Calculated properties

We ran PBEsol on MnSe₂O₆ (P2₁/c) (-1.5% [001] uniaxial strain) and found that its net magnetic moment is 0.33 μB per atom.

We ran r2SCAN on MoCoZn₂ (P4/mmm) (strained +6.75% in shear between [001] and [110]) and found that its net magnetic moment is 0.45 μB per atom.

We ran PBE+U on Cs₂RbCrF₆ (Fm3̄m) and found that its net magnetic moment is 0.30 μB per atom.

We ran r2SCAN on Ni2V3SbO8 (C2) and found that its net magnetic moment is 0.00 μB per atom.

When MoReTe₄ (P6̄m2) (pressurized to 2 GPa) is calculated with rev-vdW-DF2 (remark: doubtful), the net magnetic moment is 0.05 μB per atom.

We ran HSEsol on copper difluoride (CuF₂) (Pbca) (+0.5% [100] uniaxial strain) and found that its net magnetic moment is 0.00 μB per atom.

We ran HSE06 on La2TiGaO6 (P4/mmm) (at 20 GPa) and found that its net magnetic moment is 0.09 μB per atom.

We ran PBEsol on L12 Fe₃Ga ((001) in-plane biaxial strain of -1.5%) and found that its net magnetic moment is 1.71 μB per atom.

We ran PBE on Mn₃Co₆Ga₂Ge (P3̄m1) and found that its net magnetic moment is 1.09 μB per atom.

We ran r2SCAN on BaCr₂F₁₀ (Fmm2) and found that its net magnetic moment is 0.31 μB per atom.

We ran PBE on La₃CeO₄ (Amm2) (pressurized to 15 GPa) and found that its net magnetic moment is 0.60 μB per atom.

When NaMnBi (P4/nmm) is calculated with TASK, the net magnetic moment is 0.00 μB per atom.